Calculated properties

At the vdW-DF3-opt1 level, Hf4NbN4 in I4/m shows a density of electronic states g(E) within roughly 0.4 eV on either side of the Fermi level of 0.340 states/eV per atom.

According to WC, the (010) surface of Ca2ZrO4 in Pbam (14.7 Å film) has a VBM depth below vacuum of 4.59 eV.

According to HSE, CsVAsPS7 in P1, #1 has an avg. distance from As to its 4 NNs of 2.171 Å.

At the r2SCAN+D4 level, In_Cd (site 1 of 3) in cadmium mercury zinc sulfide (Cd3HgZn2S6) in P3m1, #156 (1/12 substitution) shows a substitution energy E_sub of 1.06 eV.

At the HSE level, N substituting for S in PuS in Fm-3m (1 in 16) shows a cell spin magnetic moment of 88.62 Bohr magnetons and a maximum spin magnetic moment on a single atom of 5.008 Bohr magnetons.

According to PET-OMat-S (machine-learned potential), a neutral Ni-on-Pt antisite (next to 6 Ni and 6 Pt) in CoPt4Ni3 in C2/m (24-atom cell, from the pure elements) has a formation enthalpy of 0.17 eV.

At the r²SCAN level, a (010) slab of titanium iron silicide (TiFeSi) in Pnma, #62 (5.8-Å-thick slab) (remark: doubtful: it includes the strain energy of another functional's geometry) shows a surface energy σ of 2.88 J m⁻².

According to HSEsol, Pt10CdSbSi2 in I4/mmm, #139 has a density of electronic states g(E) within roughly 0.4 eV on either side of the Fermi level of 0.204 states/eV per atom, a highest Γ-point phonon frequency of the simulation cell of 389.2 cm⁻¹ and an energy of mixing ΔE_mix (reference states: Pt5CdSi and Pt5SbSi, both in space group P4/mmm) of -55.16 meV atom⁻¹.

According to GGA-PBEsol, L21 TaCo2Ga (110) (4.2-Å-thick slab) has a work function Φ of 4.50 eV.

At the r2SCAN+D3(BJ) level, zirconium telluride (ZrTe2) in P63mc, #186 shows a density of electronic states g(E) within roughly 0.4 eV on either side of the Fermi level of 0.275 states/eV per atom.

According to r2SCAN+rVV10, P_O (next to 1 Ge) in Bi2Ge3O9 in P63/m, #176 (1/18 substitution) has a cell spin magnetic moment of 1 Bohr magnetons and a maximum spin magnetic moment on a single atom of 0.418 Bohr magnetons.

According to AM05, Sn substituting for Si (3-fold site) in La2CuSi2 in C2/m (1 in 12) has a density of electronic states g(E) within roughly 0.4 eV on either side of the Fermi level of 0.646 states/eV per atom.

At the r²SCAN level, a (101) slab of RhSn2 intermetallic in I4/mcm, #140 (6.4-Å-thick slab) shows a surface energy σ of 0.85 J m⁻².

According to r²SCAN, EuCdPb in P63mc (remark: doubtful: it includes the strain energy of another functional's geometry) has an enthalpy of formation of -0.57 eV per atom.

According to HISS, CeRuAsO in P4/nmm, #129 has a calculated band gap of 0.00 eV.

At the r²SCAN level, a (11-20) slab of barium aluminum tin hydride (BaAlSnH) in P3m1, #156 (11.4-Å-thick slab) shows a VBM depth below vacuum of 3.87 eV.

According to r²SCAN, Cs2Cu2Cd2Se3S in Cm, #8 has a mean Se NN distance of 2.263 Å and a mean S NN distance of 2.139 Å.

At the optB86b-vdW level, rubidium rhodium hydride (Rb3RhH6) in Fm-3m, #225 (remark: doubtful: it includes the strain energy of another functional's geometry) shows an enthalpy of formation of -0.34 eV per atom.

According to HSEsol, a (110) slab of zirconium tin telluride (ZrSnTe4) in Imma, #74 (8.4-Å-thick slab) (remark: doubtful: this k-mesh is coarse for a metal) has a VBM depth below vacuum of 5.75 eV.

According to HSE06+D3(BJ), InSbSSe2 in P3m1, #156 has a calculated band gap of 0.85 eV.

At the r2SCAN+SOC level, Cd_Cu (site 1 of 3) in Pt3Cu5 intermetallic in Cmmm, #65 (1/20 substitution) (remark: doubtful: it includes the strain energy of another functional's geometry) shows a substitution energy E_sub of -0.18 eV.

According to GGA-PBEsol, U2PN2 (11-20) in P-3m1, #164 (5.6-Å-thick slab) has a work function Φ of 2.92 eV.

According to vdW-DF2, Va_Ga^{×} (site 3 of 3) in indium gallium aluminum antimonide (In2Ga3Al2Sb7) in Imm2, #44 (28-site supercell, all Δμ = 0 relative to the elemental phases) has a formation enthalpy of 1.97 eV.

At the MACE-MPA-0 (machine-learned potential) level, a neutral B interstitial in Ca3YAl8 in P3m1 (36-atom cell, from the pure elements) shows a formation enthalpy of 1.61 eV.

According to rev-vdW-DF2, a neutral Si vacancy in BaCuSi in P213 (24-atom cell, from the pure elements) (remark: doubtful: it includes the strain energy of another functional's geometry) has a formation enthalpy of 1.32 eV.

At the rMS-RPBEl level, Sb_Sn in AuSnBi intermetallic in P3m1, #156 (1/9 substitution) (remark: doubtful: it includes the strain energy of another functional's geometry) shows a substitution energy E_sub of 0.01 eV.

At the GGA-PBEsol level, NaHg in Cmcm shows a density of electronic states g(E) within roughly 0.2 eV on either side of the Fermi level of 0.367 states/eV per atom.

At the rev-vdW-DF2 level, Cr substituting for Mo in a sheet of MoTe2 (1 in 12) shows an E_vac − E_CBM of 4.13 eV.

At the HSE level, a (11-20) slab of sodium terbium sulfide (NaTbS2) in R-3m, #166 (4.0-Å-thick slab) shows a VBM depth below vacuum of 6.00 eV.

According to DFT-LDA, Va_O^{×} (site 2 of 3) in manganese tin oxide (Mn4SnO8) in C2/m, #12 (26-site supercell, all Δμ = 0 relative to the elemental phases) (remark: not the ground state; doubtful: it includes the strain energy of another functional's geometry) has a formation enthalpy of 4.09 eV.

At the PET-OMat-S (machine-learned potential) level, Ti4Ag3 intermetallic in I4/mmm, #139 shows a VRH shear modulus G of 38.09 GPa, an isotropic Young's modulus in the Voigt–Reuss–Hill (VRH) scheme of 101.1 GPa, an elastic constant C11 of 172.6 GPa, an elastic constant C12 of 31.69 GPa, an elastic constant C13 of 87.50 GPa and an elastic constant C33 of 120.9 GPa.

According to HSE, Pb8S7Se in Cmmm, #65 has a calculated width of the largest electronic gap close to EF of 0.812 eV and a calculated gap between the highest occupied and lowest unoccupied levels of 0.812 eV.